According to RPBE//rev-vdW-DF2, the reaction MoF* + H* → Mo* + HF* on Mo(321) (remark: this method puts whole depositions too far uphill) has a ΔE_r (each adsorbed species calculated separately) of 1.99 eV.